With hybrid DFT (HSE06), we obtain for calcium-site sodium neighboring fluorine-site oxygen in CaF<sub>2</sub> in Fm-3m (remark: the host may rearrange around Na_Ca–O_F(0)) a transition level above valence band (0/-1) of 2.99 eV and a transition level below conduction band (0/-1) of 6.46 eV.
Calculations on a calcium-on-lanthanum antisite in AgCaLaTe<sub>3</sub> in P2<sub>1</sub>/m with r2SCAN+rVV10 with HSE06 band edges yield a transition level above valence band (0/-1) of 0.03 eV and a transition level below conduction band (0/-1) of 1.22 eV.
With hybrid DFT (HSE06), we obtain for N on Te's site in AgInTeSe in Cc a transition level above valence band (0/-1) of 0.04 eV and a transition level below conduction band (0/-1) of 0.88 eV.
Calculations on W on Sc's site in Sc2WO6 in P42/mnm with hybrid DFT (HSE06) yield a transition level above valence band (0/-1) of 3.39 eV and a transition level below conduction band (0/-1) of 0.54 eV.
Calculations on interstitial Ge in Ge3N4 in P31c with DD-RSH-CAM yield a transition level above valence band (0/-2) of 4.16 eV and a transition level below conduction band (0/-2) of 0.36 eV.
With DD-RSH-CAM, we obtain for magnesium-site lithium in ordered Mg<sub>0.5</sub>Hg<sub>0.5</sub>Se in P-4m2 a transition level above valence band (+1/-1) of 0.66 eV and a transition level below conduction band (+1/-1) of 1.33 eV.
With r2SCAN with HSE06 band edges, we obtain for carbon-site phosphorus in 21R-CSi (at (0, 0, 0.13), Wyckoff 3a) a transition level above valence band (+1/0) of 2.67 eV and a transition level below conduction band (+1/0) of 0.07 eV. When CSi (6H, P63mc) is measured, the defect level below the conduction band is 110 meV (for P, donor, cubic sites, electrical measurements) and the defect level below the conduction band is 80 meV (for P, donor, hexagonal site).
With r2SCAN+rVV10 with HSE06 band edges, we obtain for P on Se's site in InSe3 in P1 (site 1a at 0.98 0.73 0.35) (remark: further charges may be stable) a transition level above valence band (+1/-1) of 0.41 eV and a transition level below conduction band (+1/-1) of 0.99 eV.
With hybrid DFT (HSE06), we obtain for a lanthanum-on-vanadium antisite in LaO<sub>9</sub>V<sub>3</sub> in P2<sub>1</sub>/m (2e site (0.74, 0.25, 0.35)) a transition level above valence band (0/-2) of 2.07 eV and a transition level below conduction band (0/-2) of 2.13 eV.
With DD-RSH-CAM, we obtain for S vacancy in BiInS3 in Pnma (site 4c at 0.5 0.25 0.12) (remark: further charges may be stable) a transition level above valence band (+2/0) of 1.98 eV and a transition level below conduction band (+2/0) of 0.30 eV.
With DFT (r2SCAN), we obtain for hafnium-site tungsten neighboring an oxygen vacancy in monoclinic HfO<sub>2</sub> a transition level above valence band (+4/+3) of 1.60 eV, a transition level above valence band (+3/+2) of 2.41 eV, a transition level above valence band (+2/+1) of 2.50 eV, a transition level above valence band (+1/0) of 3.04 eV, a transition level above valence band (0/-1) of 3.85 eV and a transition level above valence band (-1/-2) of 4.00 eV.
With PBE0, we obtain for Ge on La's site next to interstitial H in hexagonal La2O3 in P-3m1 (remark: the host may rearrange around Ge_La–H_i(-2); some electrons of Ge_La–H_i(-3) may be the host's own; the host may rearrange around Ge_La–H_i(-3)) a transition level above valence band (-2/-3) of 5.65 eV.